Computed values

| Formula | Symmetry | Case | Method | Remark | Result | measured |
|---|---|---|---|---|---|---|
| Fe2PaO4 | C2/m | - | hybrid DFT (HSE06) | - | highest Fe on-site moment magnitude within atom-centered spheres 3.31 μ_B | - |
| Zr3PdPtAuZn3 | P-6 | - | DFT (r2SCAN) | - | Pt-site V_zz 37.6 ×10²¹ V/m²; η_Q(Pt) 0.00; Au-site V_zz 19.8 ×10²¹ V/m²; η_Q(Au) 0.00 | - |
| monoclinic indium tantalate | - | In self-interstitial (In_{i}), in the growth environment that most promotes this defect | r2SCAN with HSE06 band edges | further charges may be stable | defect formation enthalpy with the Fermi energy at midgap 1.48 eV | - |
| Ba2Au6GaSi2 | R-3m | 197Au Mössbauer spectrum | DFT (r2SCAN) | - | nuclear quadrupole splitting of Au -4.01 mm/s; Au-site V_zz -37.5 ×10²¹ V/m²; η_Q(Au) 0.21 | - |
| HgIn2PaBr6 | C2 | - | r2SCAN+rVV10 shifted to the HSE06 gap | - | refractive index in the long-wavelength limit 3.97; refractive index at 589 nm 1.72 | - |
| orthorhombic ruthenium sesquisilicide | - | - | GW (G₀W₀@r2SCAN) | - | calculated band-gap energy 0.92 eV | band gap = 0.7 eV (orthorhombic, bulk sample, from intrinsic conduction, high-temperature resistivity) |
| Fe2OsCl8 | P-1 | - | r2SCAN+U+rVV10 | - | hole DOS effective mass 8.6 mₑ; effective DOS N_v (T = 300 K) 6.3e+20 cm⁻³; energy separation to the next valence band of the same spin 0.14 eV | - |
| Rb2MnSnS4 | I-4 | - | r2SCAN + SOC | - | orbital moment μ_L of Mn for spins parallel to the c axis 0.006 μ_B; manganese orbital moment m_orb for S ∥ a 0.004 μ_B | - |
| Ca2CuAuP2 | P-6m2 | 197Au Mössbauer spectrum | DFT (r2SCAN) | - | nuclear quadrupole splitting of Au 6.42 mm/s; Au-site V_zz 60.5 ×10²¹ V/m²; η_Q(Au) 0.00 | - |
| BaPt2Au4 | I4/mmm | - | DFT (r2SCAN) | - | Ba-site V_zz 0.33 ×10²¹ V/m²; modulus of the barium nuclear quadrupole coupling e²Qq/h 1.91 MHz; maximum barium nuclear quadrupole resonance (NQR) frequency 0.954 MHz; Pt-site V_zz -11.8 ×10²¹ V/m²; η_Q(Pt) 0.00 | - |
| SrMn3(PO4)3 | Imma | - | r2SCAN+U shifted to the HSE06 gap | - | α_dir(589 nm) 9.2 per μm | - |
| BaIrB | Cmce | - | DFT (r2SCAN) | - | Ir-site V_zz -53.8 ×10²¹ V/m²; η_Q(Ir) 0.23 | - |
| NaSrAg2Te4 | I4mm | - | r2SCAN+rVV10 | - | luminous transmittance T_lum for a 10 nm thin film 73 % | - |
| MgSeO3·2H2O | P21/c | - | DFT (r2SCAN) | - | conduction-band polaron mass 7.8 mₑ | - |
| ordered Hf0.5Zr0.5O2 | Cmmm | Cr dopant on a Zr site (CrZr), in the growth environment that most promotes this defect | r2SCAN with HSE06 band edges | - | ΔE_f(q = +2) with the Fermi energy at the VBM -0.98 eV; ΔE_f(q = +1) with the Fermi energy at the VBM -0.11 eV | - |
| La6AuZn2 | Fmmm | 197Au Mössbauer spectrum | DFT (r2SCAN) | - | nuclear quadrupole splitting of Au -0.72 mm/s; Au-site V_zz -6.25 ×10²¹ V/m²; η_Q(Au) 0.77 | - |